Calculated properties

HSE06 predicts that ordered In0.75Ga0.25P0.75Sb0.25 (No. 25) has a calculated energy gap of 0.57 eV.

rVV10 predicts that VReTe4 (No. 187) (pressurized to 3 GPa) has a net magnetization of 0.15 μ_B/atom.